Formula, Space group, Functional, Result
CoFeAlSe4, #91, r²SCAN, Al-site Vzz -0.52 ×10²¹ V/m²; Al quadrupolar asymmetry parameter ηQ 0.49; unsigned quadrupole coupling constant (QCC) of Al 1.83 MHz; highest ν_NQR(Al) 0.528 MHz
NiRh6Ir2, #2, r²SCAN, Ni-site Vzz 0.30 ×10²¹ V/m²; Ni quadrupolar asymmetry parameter ηQ 0.96; unsigned quadrupole coupling constant (QCC) of Ni 1.16 MHz; highest ν_NQR(Ni) 0.662 MHz
Ba2GeSbAs, #11, r2SCAN+rVV10, Ge-site Vzz -10.2 ×10²¹ V/m²; Ge quadrupolar asymmetry parameter ηQ 0.65; unsigned quadrupole coupling constant (QCC) of Ge 48.4 MHz; highest ν_NQR(Ge) 7.78 MHz; Sb-site Vzz 27.9 ×10²¹ V/m²; Sb quadrupolar asymmetry parameter ηQ 0.89
ordered Sr0.5Ca0.5NpO4, #12, r2SCAN+U, Sr-site Vzz -4.29 ×10²¹ V/m²; Sr quadrupolar asymmetry parameter ηQ 0.67; unsigned quadrupole coupling constant (QCC) of Sr 31.6 MHz; highest ν_NQR(Sr) 5.08 MHz; Ca-site Vzz -2.53 ×10²¹ V/m²; Ca quadrupolar asymmetry parameter ηQ 0.42
Ag8TeCl6, #148, r²SCAN, Te-site Vzz 20.8 ×10²¹ V/m²; Te quadrupolar asymmetry parameter ηQ 0.00; Cl-site Vzz 6.04 ×10²¹ V/m²; Cl quadrupolar asymmetry parameter ηQ 0.45; unsigned quadrupole coupling constant (QCC) of Cl 11.9 MHz; highest ν_NQR(Cl) 6.16 MHz
MnRhAs, #189, r²SCAN, Mn-site Vzz -1.29 ×10²¹ V/m²; Mn quadrupolar asymmetry parameter ηQ 0.18; unsigned quadrupole coupling constant (QCC) of Mn 10.3 MHz; highest ν_NQR(Mn) 3.08 MHz; Rh-site Vzz 1.37 ×10²¹ V/m²; Rh quadrupolar asymmetry parameter ηQ 0.86
Dy2O2(CN2), #164, r²SCAN, C-site Vzz -4.22 ×10²¹ V/m²; C quadrupolar asymmetry parameter ηQ 0.00; O-site Vzz -0.67 ×10²¹ V/m²; O quadrupolar asymmetry parameter ηQ 0.00; unsigned quadrupole coupling constant (QCC) of O 0.418 MHz; highest ν_NQR(O) 0.125 MHz
La2RhGe3, #69, r²SCAN, Rh-site Vzz 12.5 ×10²¹ V/m²; Rh quadrupolar asymmetry parameter ηQ 0.13
Zn2FeSbO6, #146, r2SCAN+U, Fe-site Vzz 0.78 ×10²¹ V/m²; Fe quadrupolar asymmetry parameter ηQ 0.03; Sb-site Vzz 0.67 ×10²¹ V/m²; Sb quadrupolar asymmetry parameter ηQ 0.01; unsigned quadrupole coupling constant (QCC) of Sb 8.77 MHz; highest ν_NQR(Sb) 2.63 MHz
Ag2AuZn6, #15, r²SCAN, Ag-site Vzz -3.76 ×10²¹ V/m²; Ag quadrupolar asymmetry parameter ηQ 0.10
MnFe2ZnC, #123, r²SCAN, Mn-site Vzz -9.63 ×10²¹ V/m²; Mn quadrupolar asymmetry parameter ηQ 0.07; unsigned quadrupole coupling constant (QCC) of Mn 76.9 MHz; highest ν_NQR(Mn) 23.0 MHz; Fe-site Vzz -9.41 ×10²¹ V/m²; Fe quadrupolar asymmetry parameter ηQ 0.08
KMgVBr6, C2/c, r2SCAN+U+rVV10, K-site Vzz -0.81 ×10²¹ V/m²; K quadrupolar asymmetry parameter ηQ 0.19; unsigned quadrupole coupling constant (QCC) of K 1.19 MHz; highest ν_NQR(K) 0.596 MHz; Mg-site Vzz 0.145 ×10²¹ V/m²; Mg quadrupolar asymmetry parameter ηQ 0.58
Ti3FePd2Al3, P-62m, r²SCAN, Ti-site Vzz -0.65 ×10²¹ V/m²; Ti quadrupolar asymmetry parameter ηQ 0.82; unsigned quadrupole coupling constant (QCC) of Ti 3.88 MHz; highest ν_NQR(Ti) 0.772 MHz; Fe-site Vzz 1.65 ×10²¹ V/m²; Fe quadrupolar asymmetry parameter ηQ 0.00
Sr4CoRuO8, #65, r2SCAN+U, Co-site Vzz 11.0 ×10²¹ V/m²; Co quadrupolar asymmetry parameter ηQ 0.00; unsigned quadrupole coupling constant (QCC) of Co 112 MHz; highest ν_NQR(Co) 24.0 MHz; Ru-site Vzz 2.67 ×10²¹ V/m²; Ru quadrupolar asymmetry parameter ηQ 0.02
Rb4ThMo4O16, #15, r²SCAN, Th-site Vzz -36.7 ×10²¹ V/m²; Th quadrupolar asymmetry parameter ηQ 0.48; unsigned quadrupole coupling constant (QCC) of Th 2763 MHz; highest ν_NQR(Th) 796 MHz
V15Mo, #65, r²SCAN, Mo-site Vzz -0.75 ×10²¹ V/m²; Mo quadrupolar asymmetry parameter ηQ 0.68; unsigned quadrupole coupling constant (QCC) of Mo 0.397 MHz; highest ν_NQR(Mo) 0.111 MHz
CaRuSi2, #11, r²SCAN, Ca-site Vzz 0.26 ×10²¹ V/m²; Ca quadrupolar asymmetry parameter ηQ 0.54; unsigned quadrupole coupling constant (QCC) of Ca 0.255 MHz; highest ν_NQR(Ca) 0.053 MHz; Ru-site Vzz 4.41 ×10²¹ V/m²; Ru quadrupolar asymmetry parameter ηQ 0.30
Ba2CuZn2, #12, r²SCAN, Cu-site Vzz 4.55 ×10²¹ V/m²; Cu quadrupolar asymmetry parameter ηQ 0.14; unsigned quadrupole coupling constant (QCC) of Cu 24.2 MHz; highest ν_NQR(Cu) 12.2 MHz
Pb2Mn3(HPO4)2(PO4)2, #14, r2SCAN+U, Pb-site Vzz -10.6 ×10²¹ V/m²; Pb quadrupolar asymmetry parameter ηQ 0.58; H-site Vzz 1.52 ×10²¹ V/m²; H quadrupolar asymmetry parameter ηQ 0.18; unsigned quadrupole coupling constant (QCC) of H 0.105 MHz; highest ν_NQR(H) 0.084 MHz
CaFeGe2O6, #15, r2SCAN+U, Ca-site Vzz -2.67 ×10²¹ V/m²; Ca quadrupolar asymmetry parameter ηQ 0.94; unsigned quadrupole coupling constant (QCC) of Ca 2.64 MHz; highest ν_NQR(Ca) 0.511 MHz; Fe-site Vzz 19.9 ×10²¹ V/m²; Fe quadrupolar asymmetry parameter ηQ 0.16
La6EuOsBr12, #2, r2SCAN+rVV10, Eu-site Vzz -2.14 ×10²¹ V/m²; Eu quadrupolar asymmetry parameter ηQ 0.64; unsigned quadrupole coupling constant (QCC) of Eu 46.8 MHz; highest ν_NQR(Eu) 13.2 MHz
Zr3InN, #2, r²SCAN, In-site Vzz -13.7 ×10²¹ V/m²; In quadrupolar asymmetry parameter ηQ 0.85; unsigned quadrupole coupling constant (QCC) of In 256 MHz; highest ν_NQR(In) 40.1 MHz; N-site Vzz 0.40 ×10²¹ V/m²; N quadrupolar asymmetry parameter ηQ 0.47
HfZrSnC, #164, r²SCAN, Hf-site Vzz 8.67 ×10²¹ V/m²; Hf quadrupolar asymmetry parameter ηQ 0.00; unsigned quadrupole coupling constant (QCC) of Hf 707 MHz; highest ν_NQR(Hf) 151 MHz; Zr-site Vzz 3.70 ×10²¹ V/m²; Zr quadrupolar asymmetry parameter ηQ 0.00
BaScPt2Ga2, P-3m1, r²SCAN, Ba-site Vzz -15.7 ×10²¹ V/m²; Ba quadrupolar asymmetry parameter ηQ 0.00; unsigned quadrupole coupling constant (QCC) of Ba 89.7 MHz; highest ν_NQR(Ba) 44.8 MHz; Sc-site Vzz 0.90 ×10²¹ V/m²; Sc quadrupolar asymmetry parameter ηQ 0.00